First-principles data

We ran DFT (PBEsol) on NaLaTe2 (R3m) and found that its Debye temperature ΘD from the average sound velocity is 149.2 K.

We ran DFT (PBEsol) on Bi1 Ge2 Sb1 Se5 (Cm) (remark: without LO-TO splitting) and found that its highest Γ-point phonon frequency is 185 1/cm.

We ran LDA+SOC on C1 Ge1 Si2 (P6_3mc) ((0001) in-plane biaxial strain of -0.75%) and found that its near-Fermi-level density of states (DOS, window half-width ≈ 0.2 eV) is 0.191 states/eV per atom.

When Ge1 Si6 Sn1 (Pmm2) (under +1.5% shear between [010] and [001]) is calculated with GFN1-xTB (tight binding) (remark: without LO-TO splitting), the highest Γ-point phonon frequency is 461 1/cm.

We ran PET-OMAD-S (machine-learned potential) on Ti5Al2 (C2/m) and found that its volume per atom is 16.2 Å^3/atom.

When Na2 O6 Se1 Si1 (R3) ((11-20) in-plane biaxial strain of +1.5%) is calculated with DFT (PBEsol), the lowest Γ-point phonon frequency excluding acoustic modes (imaginary reported as negative) is 184.6 1/cm, the ε∞ (isotropic average) is 3.313 and the isotropically averaged refractive index n(λ → ∞) is 1.820.

We ran DFT (PBEsol) on C1 N1 Zr2 (Pmma) and found that its ρ(300 K) is 31.3 μΩ cm.

We ran r2SCAN meta-GGA on lithium aluminium chloride (I-4) (remark: doubtful: it relaxed to a cell whose proportions differ from the given one's by over 8%) and found that its theoretical energy band gap is 6.46 eV.

When InGa6Sb7 (indium gallium antimonide) (I-4m2) is calculated with r2SCAN meta-GGA (remark: doubtful: the gap is so narrow that the bands may be inverted), the CBM effective mass is 0.02 m₀.

When Ti2Ta2Ru (I4/mmm) is calculated with HSE06 hybrid DFT (remark: without LO-TO splitting), the highest Γ-point phonon frequency is 333 1/cm.

We ran HISS on Mo6GaSb (molybdenum gallium antimonide) (Pm-3) and found that its theoretical energy band gap is 0.00 eV.

We ran DFT (PBEsol) on GaAl2Sb3 (gallium aluminum antimonide) (P3m1) (under 4 GPa pressure) and found that its volume per atom is 27.3 Å^3/atom.